| Formula | Space group | System | Theory | Remark | Workfunction [eV] |
|---|---|---|---|---|---|
| GeZr2 | #189 | (10-10)-oriented surface, d_slab = 12.8 Å | r²SCAN | - | 3.64 |
| Ba8Pd2Pt3 | #12 | (110)-oriented surface, d_slab = 15.3 Å | r²SCAN | doubtful: the differences between the cells may be largely numerical noise or rounding | 2.22 |
| Sc5SiTe4 | #87 | (100)-oriented surface, d_slab = 4.5 Å | HSE12s | - | 3.48 |
| Mg2Ru2Sn | - | film, in (100) orientation,, thickness ≈ 10 Å, indices referred to the ordered cell | r²SCAN | doubtful: the cells may be in different spin or electronic states, so their differences needn't come from the stated change | 3.86 |
| ordered Cd0.8Hg0.2O | #12 | (100)-oriented surface, d_slab = 9.6 Å | LDA | doubtful | 5.40 |
| Al3Sc5 | #139 | (100)-oriented surface, d_slab = 10.9 Å | rMS-RPBEl | - | 3.31 |
| TaWMo2 | - | (010) film, about 9 Å thick (on the ordered crystal's own axes), with Nb for the outermost Mo | rMS-RPBEl | - | 4.52 |
| In3Se4 | - | nanosheet | BLYP | - | 4.95 |
| Ba2IrO6 | #225 | (110)-oriented surface, d_slab = 11.4 Å | r²SCAN | - | 5.35 |
| AgPt5Zn6 | #65 | (010)-oriented surface, d_slab = 12.0 Å | r²SCAN+SOC | - | 4.83 |
| CrP4 | #15 | (001)-oriented surface, d_slab = 7.9 Å | vdW-DF2 | doubtful | 5.45 |
| AgCu2Zn3 | P4/mmm | (110) surface, 4.0 Å film | N12 | - | 3.92 |
| AsBaIn | #62 | (100)-oriented surface, d_slab = 7.8 Å | r²SCAN | - | 3.34 |
| NbPtSi | Pnma | (110) surface, 4.9 Å film | r²SCAN | - | 4.76 |
| GaPdSc | - | film, in (001) orientation,, roughly 8 Å in thickness, outermost Ga sites occupied by In | HSE06 | - | 4.38 |
| Co2ScTi | #225 | (110)-oriented surface, d_slab = 4.3 Å | LDA | - | 3.32 |
| STeTi | #166 | nanosheet, N = 2 layers | MS-PBEl | doubtful | 4.88 |
| CaLa2Pt2 | #127 | (100)-oriented surface, d_slab = 4.0 Å | r²SCAN | - | 2.14 |
| Ga3MnY2 | #194 | (10-10)-oriented surface, d_slab = 9.5 Å | r²SCAN | - | 3.05 |
| Co3Si | #59 | (100)-oriented surface, d_slab = 4.0 Å | r²SCAN | - | 4.96 |
| Al2Nb3 | #127 | (100)-oriented surface, d_slab = 17.4 Å | mBEEF | - | 4.24 |
| Al3CuGa2Y3 | #189 | (10-10)-oriented surface, d_slab = 6.0 Å | vdW-DF2 | - | 3.66 |
| AuCaNSr | #63 | (001)-oriented surface, d_slab = 9.8 Å | GGA-PBEsol | - | 3.10 |
| HfPdRhSn | #216 | (110)-oriented surface, d_slab = 9.2 Å | r²SCAN | - | 4.20 |